Simulation summary

Compound & Case & Method & Remark & Result \\
\hline
sapphire (aluminum(III) oxide) & Sn_Al, charge 0, spin 1/2, about C3 symmetry, nucleus: Al with 6 O at 1.82 to 1.99 Å, 3.19 Å from the atom with the most spin, mean of 3 alike & PBEsol on HSE06 geometries & this charge is never the stable one & aluminum-27 nuclear quadrupole coupling eQV_zz/h -3.44 MHz; net spin within the atom's Voronoi cell 0.001 electrons \\
an O vacancy with added N near the interface of amorphous Al2O3 on amorphous InGaZn4O7 & 1.9 Å into the amorphous Al2O3 from interface 1 & HISS & one site in one model; a lower structure may be missing; includes a wider rearrangement of the stack; not checked against measurements & passivation energy with respect to molecular N2 for E_F at midgap of amorphous InGaZn4O7 (exothermic < 0) 2.39 eV; passivation energy relative to NH3 less 3/2 H2, E_F at midgap of amorphous InGaZn4O7 (negative if exothermic) 3.61 eV \\
gas-phase dissociative ionization e⁻ + Ta(NEt2)2 → Ta(NEt2) + NEt2⁺ (rearranged) + 2 e⁻ & - & ωB97M-V//ωB97X-D3(BJ) & not checked against measurements & thermodynamic energy threshold E_thr at 0 K 9.02 eV \\
N on Zr's site in free-standing monolayer ZrNCl (β) & - & hybrid DFT (HSE06) & such sites, shapes and spins missed their lab check & M_tot (spin only, q = +2) 1 μ_B; M_tot (spin only, q = +1) 0.0 μ_B; M_tot (spin only, q = 0) 1 μ_B; M_tot (spin only, q = -1) 0.0 μ_B; M_tot (spin only, q = -2) 1 μ_B \\
H-covered Si(001)-2×1, strained by +3.0% in its plane & neutral C atom on Si's site, 2.51 nm² cell & RPBE//r²SCAN+rVV10 & r2SCAN+rVV10 missed its lab check & segregation energy from layer 9 to the surface layer, negative if favorable -1.11 eV; E(layer 2) − E(layer 9) -0.43 eV; segregation energy from the ninth to the third atomic layer (between the dimer rows), negative if favourable 0.49 eV; E(layer 3, under a dimer row) − E(layer 9) -0.62 eV; segregation energy to the 4th atomic layer from the 9th, between the dimer rows (negative = energetically favored) 0.29 eV; energy of the atom in the fourth layer under a dimer row relative to the ninth layer -0.43 eV \\
amorphous InGaZnO4 (cooled at 3 K/ps) & O atom (bonded to 1 In, 1 Ga and 1 Zn; 2.87 Å from the defect) at an O vacancy (charge 0; the missing O was bonded to 2 In and 1 Zn; nearest metals Zn at 1.6 Å, In at 1.9 Å, In at 1.9 Å, Ga at 3.3 Å and Zn at 3.6 Å) & HSE06 on r²SCAN geometries & such values missed their lab check; a learned potential made the glass & ¹⁷O quadrupole coupling constant (C_Q) 4.55 MHz \\
H-Si(100) surface (2×1, 1 H on each dimer atom) & etch step (*O)(*Si)(*SiH)SiH + H2O2(g) → (*Si)(*SiH)SiH(OH) + *OOH (H2O2 breaking the Si-O back bond; O inserted in one of its back bonds), A_cell = 1.18 nm² & r²SCAN+rVV10 & its k-points omit Γ, so the gap may be too wide & calculated pre-reaction bandgap of the thin slab with surface states 1.86 eV; calculated E_g (thin slab with surface states, after the step, any gaseous product desorbed) 1.86 eV \\
boron–aluminum neutral-atom pair in isolation & head-on impact, CM-frame energies, lowest electronic state obtained & scalar-relativistic MP2 & not checked against measurements & apsis of the collision at 1 eV 1.542 Å; apsis of the collision at 3 eV 1.439 Å; apsis of the collision at 10 eV 1.231 Å; apsis of the collision at 30 eV 0.939 Å; apsis of the collision at 100 eV 0.640 Å; apsis of the collision at 300 eV 0.4398 Å \\
wurtzite AlN co-doped with Zn on 8.33% of cation sites and O on 8.33% of anion sites & zero external stress, random alloy modelled by one Al44Zn4N44O4 SQS, no domain walls & r²SCAN+rVV10 & - & electronic (clamped-ion) part of the piezoelectric coefficient e33 -0.46 C m⁻²; e33 (internal-strain contribution) 1.91 C m⁻²; elastic constant C33 without internal-strain relaxation 462 GPa \\
pristine RuAl(110) & surface Ru atom (bonded to H, 6 Al and 4 Ru, and to As of the adsorbate; 0.1 Å above the adsorbate-free surface's top heavy atom; one of 2 alike) beside reacted AsH3 (split into AsH (on Al and Ru) and 2 × H (on Ru)), coverage 1.00 × 10¹⁴ cm⁻² & r²SCAN on r²SCAN+rVV10 geometries & other products may be lower & Ru Bader charge (ground state) -1.46 e; q_Bader(Ru) with the core hole (hole charge included) -1.37 e \\
cyclo[CH(CH(CH3)2)CH2CH2CH(CH3)CH2CH2] adsorbed on Ru(0001) & - & optB88-vdW//rev-vdW-DF2 & the same calculation in rev-vdW-DF2 missed its lab check on binding energies & harmonic Gibbs free energy of adsorption at 10 Pa and 200 °C -0.02 eV; harmonic Gibbs free energy of adsorption at 10 Pa and 300 °C 0.25 eV; harmonic Gibbs free energy of adsorption at 10 Pa and 400 °C 0.51 eV \\
amorphous HfO2 with 6.7 OH per nm² & reaction OH* + iPrOH → OiPr* + H2O (iPrOH = isopropanol), 1.19 nm² cell, gas at 10 Pa & transition-state theory on HSE06-D3(BJ)//r²SCAN+rVV10 & r2SCAN+rVV10 missed its lab check on sticking probabilities; one patch of a glass that a learned potential made & log10 of the net rate per site in s⁻¹ at 150 °C, ignoring competing reactions 4.2; log10 of the net rate per site in s⁻¹ at 250 °C, ignoring competing reactions 4.3; log10 of the net rate per site in s⁻¹ at 350 °C, ignoring competing reactions 4.2; log10 of the net rate per site in s⁻¹ at 450 °C, ignoring competing reactions 4.0 \\
clean Cu(110) surface after uptake of 11.2 H atoms/nm² & removal of one surface atom as Cu(g), 0.72 nm² slab cell & r²SCAN+rVV10 & not checked against measurements; an upper bound & energy of removal at the most favourable site found, using surface ligands where any are needed 4.59 eV \\
dissociative electron capture by gaseous MoO2Cl to give MoO2⁻ and atomic chlorine & - & CCSD(T)//ωB97X-D3(BJ) & not checked against measurements; some of this molecule's thresholds have a large triples correction & thermodynamic energy threshold E_thr at 0 K 2.53 eV \\
Ba-doped monoclinic HfO2 (P21/c) with Ba on 3.12% of cation sites and charge-compensating vacancies on 1.56% of O sites & polar-phase (111) in-plane lattice, ε_∥ = 0%, this phase in its lowest-energy epitaxial orientation, single quasirandom Hf31BaO63 supercell & DFT (r2SCAN) & not checked against measurements; the monoclinic phase is strongly distorted & ΔE vs. polar Pca21 film 33.0 meV per formula unit \\
SiPh(OMe)3 adsorbed on amorphous SiO2 with 4.1 Si-CH3 per nm² & molecularly adsorbed at 0.69 per nm² & HSE06-D3//r²SCAN+rVV10 & not checked against measurements; one small patch, and a learned potential made the glass & adsorption energy E_ads (negative = exothermic) -1.04 eV \\